- the reaction CH2C(O)CHC(CH2)O* + O* → CH2C(O)CHC(CH)O* + OH* on Mo(111): optB88-vdW//rev-vdW-DF2 (remark: the same calculation in rev-vdW-DF2 missed its lab check) activation energy E<sub>a</sub> (reference: reactants adsorbed separately) 1.42 eV
- conversion of adsorbed CNC(CH₃)NC and adsorbed oxygen into adsorbed CNC(CH₂)NC and adsorbed OH on Ru(0001): optB88-vdW//rev-vdW-DF2 (remark: the same calculation in rev-vdW-DF2 missed its lab check) activation energy E<sub>a</sub> (reference: reactants adsorbed separately) 1.53 eV